DFT results

Ag2TeO3 (P21/c), (100) surface, ending in Ag2O over TeO by r2SCAN meta-GGA => mean tensile surface stress (τ11 + τ22)/2 0.3 N/m
rhombohedral Lu3ScO6 (R-3), Zr_Sc defect, site 3b at 0 0 0.5, in the growth that favours it most by r²SCAN with HSE06 band edges (remark: further charges may be stable) => defect formation enthalpy with the Fermi energy at midgap -1.29 eV
(001)-oriented tetragonal Mn2Au surface (I4/mmm), top layer Mn, then Au by r2SCAN meta-GGA => outward displacement of the outermost Mn atoms relative to the slab centre -0.08 angstrom
orthorhombic YTe2S (Cmcm) by r²SCAN+rVV10 => N(EF) including spin-orbit coupling 0.15 per eV per atom
monoclinic HfO2 (P2_1/c), (Ca_Hf + Lu_Hf) complex by PBE0 (remark: the host may rearrange around Ca_Hf–Lu_Hf(-1); the host may rearrange around Ca_Hf(0)) => binding energy ((Ca_Hf-Lu_Hf) (q = -1) from Ca_Hf (q = 0) + Lu_Hf (q = -1), energy released on pairing) 0.43 eV
GaAs, (As_Ga + Cu_Ga) complex by r2SCAN meta-GGA => (0/+) CTL above the VBM 0.00 eV, (-/0) CTL above the VBM 0.76 eV
(101)-oriented tetragonal VMoO5 surface (P4/n), top layer half a plane of O, then O, half a plane of O and Mo by r²SCAN+rVV10 => outward displacement of the outermost O atoms relative to the slab centre 0.32 angstrom
Sn(SeO3)2 (P21/c), O vacancy, site 4e at 0.28 0.16 0.2, in the growth that favours it most by r²SCAN with HSE06 band edges => defect formation enthalpy with the Fermi energy at midgap 1.69 eV
beta-Si3N4 (P6_3/m), (Ge_Si + Mg_Si) complex by r2SCAN meta-GGA (remark: Ge_Si–Mg_Si(-2) is lower with its parts further apart) => lowest total energy found for defects 3.89 Å apart minus that of the nearest pair in the -2 charge state -0.20 eV
monoclinic PdTiSe4 (P2/m) by r²SCAN+rVV10 => layer exfoliation energy 20.6 meV Å⁻², energy per atom required to isolate a layer from the bulk 75 meV/atom, exfoliation energy for a more favorable stacking order 22.1 meV Å⁻², N(EF) of the monolayer 0.24 per eV per atom, energy overlap between the valence and conduction bands of a single layer 0.26 eV
TlSbP2S6 (P21), interstitial H by r²SCAN+rVV10 with HSE06 band edges (remark: further charges may be stable) => (+/3+) CTL above the VBM 0.03 eV, (+/3+) CTL below the CBM 2.61 eV, (-/+) CTL above the VBM 1.55 eV, (-/+) CTL below the CBM 1.09 eV
Al4C2SeS (I-4), C on S's site, in the growth that favours it most by r²SCAN with HSE06 band edges => E_form at the VBM (q = +4) 5.13 eV, E_form at the VBM (q = +3) 4.53 eV, E_form at the VBM (q = +1) 4.29 eV, E_form at the VBM (q = 0) 4.21 eV, E_form at the VBM (q = -1) 4.53 eV, E_form at the VBM (q = -2) 6.08 eV
cubic Hf3Al3N (Fd-3m), silver dissolved at low concentration by r2SCAN meta-GGA (remark: it replaces Al) => enthalpy of solution at saturation -0.46 eV, ΔV on adding the solute 1.2 Å³ per solute atom
SrThBr6 (Pmma), interstitial Br by r²SCAN+rVV10 with HSE06 band edges => (0/+) CTL above the VBM 1.76 eV, (0/+) CTL below the CBM 2.05 eV, (-/0) CTL above the VBM 2.20 eV, (-/0) CTL below the CBM 1.61 eV
In2TaNb2S6 (R32) by r²SCAN+rVV10 => lattice strain on going from bulk to free-standing monolayer 0.0 %, bulk interlayer spacing 8.16 angstrom, closest interlayer contact distance 3.45 angstrom
monoclinic ordered Cd0.5Zn0.5Te (Cm), Al_Zn defect, site 2a at 0.75 0 0.42, in the growth that favours it most by r²SCAN+rVV10 with HSE06 band edges => E_form at the VBM (q = +1) -0.84 eV, E_form at the VBM (q = 0) 0.98 eV, E_form at the VBM (q = -1) 2.99 eV